Computed values

rev-vdW-DF2 gives HfTi3 (space group Cmcm) (remark: doubtful: it includes the strain energy of another functional's geometry) an E_form of 0.04 eV/atom. revTPSS predicts that Ca2Y4Pt5Au (space group I4/mmm) (remark: doubtful: it includes the strain energy of another functional's geometry) has an E_form of -0.96 eV/atom. PET-OMAD-S (machine-learned potential) gives Ca2Pt3Au3Al4 (space group Cmmm) an E_form of -0.77 eV/atom. MACE-MPA-0 (machine-learned potential) predicts that W2IrPt (space group I4/mmm) has an E_form of -0.24 eV/atom. WC gives Ca2LaNbO6 (space group C2/m) an E_form of -3.08 eV/atom. vdW-DF-cx predicts that Cd6SSeTe4 (space group P3m1) (remark: doubtful: it includes the strain energy of another functional's geometry) has an E_form of -0.32 eV/atom. PBEsol predicts that LaAlSn (space group P-6m2) has an E_form of -0.63 eV/atom. PBEsol gives YB2C2 (space group I4/mcm) an E_form of -0.49 eV/atom. PET-OMat-S (machine-learned potential) predicts that LaTaGe (space group P4/nmm) has an E_form of -0.50 eV/atom. HSE06 predicts that Sr2BN2H (space group R-3m) has an E_form of -0.97 eV/atom. SevenNet-l3i5 (machine-learned potential) gives Sr4CaO5 (space group I4/m) an E_form of -2.76 eV/atom. r2SCAN+SOC gives Mg2Os2P (space group P4/mbm) an E_form of -0.21 eV/atom. LDA gives ScB3N4 (space group Pm) (remark: doubtful: it includes the strain energy of another functional's geometry) an E_form of -1.51 eV/atom. HSE06 predicts that Fe3PtPd2 (space group Cmmm) (remark: doubtful: it relaxed to a cell whose proportions differ from the given one's by over 8%) has an E_form of -0.44 eV/atom. optB86b-vdW predicts that Pb2HgZn3Te6 (space group P3m1) (remark: doubtful: it includes the strain energy of another functional's geometry) has an E_form of -0.23 eV/atom. MS-PBEl gives LaNiAs (space group I41md) an E_form of -1.09 eV/atom.